SevenNet-l3i5 (machine-learned potential) predicts that monoclinic Pd8CuIn2 in C2/m has a lowest ω_opt(Γ) (< 0 if imaginary) of 56.55 cm^-1.
HSE06 hybrid DFT predicts that Te substituting for As in Ba2Ag2AsSb in P-6m2 (1 in 4) has an energy of substitution of -0.11 eV.
BEEF-vdW gives tetragonal Nb2Ru3In in P4/mmm a density of states within about 0.4 eV of the Fermi energy of 0.918 states/eV per atom.
BEEF-vdW gives the (10-10) face of hexagonal Ti5Co in P63/mmc (9.4 Å film) a calculated E_gap of 0.00 eV.
PET-OMat-S (machine-learned potential) predicts that a neutral Ni vacancy (next to 8 Ni and 4 Ta) in TaNi6In in P4/mmm (32-atom cell, from the pure elements) has a defect formation energy of 2.08 eV.
LDA (VWN) gives Mg2AgPd3Zn2 in Fmmm (remark: doubtful: it includes the strain energy of another functional's geometry) a MgAg2Zn–MgPd2Zn mixing energy (P4/mmm endmembers as reference) of 17.75 meV atom⁻¹.
r2SCAN+rVV10 gives the (100) face of monoclinic MgNi6In5 in C2/m (13.1 Å film) a density of states within about 0.2 eV of the Fermi energy of 0.585 states/eV per atom.
HSE06 hybrid DFT predicts that Ca2Zn3Ga4Al in P-4m2 has a density of states within about 0.4 eV of the Fermi energy of 0.249 states/eV per atom.
DFT (PBEsol) gives the (010) surface of Mo6Ag in Fmmm (4.4 Å film) a workfunction of 4.47 eV.
PET-OMat-S (machine-learned potential) predicts that tetragonal LaYBC2 in I4mm has an elastic stiffness c44 of 1.20 GPa and a polycrystalline Poisson's ratio ν (Hill average) of 0.376.
HSE06 hybrid DFT gives Ni-site Pd (site 3 of 3) in monoclinic CoNi4O8 in C2/m (1 in 8) a net magnetic moment of the simulation cell (spin only) of 6 μB and a maximum spin magnetic moment on a single atom of 1.577 μB.
HSE06 hybrid DFT gives a film with its surfaces parallel to the (001) planes of SrZn (about 12 Å thick) a density of states within about 0.2 eV of the Fermi energy of 0.674 states/eV per atom.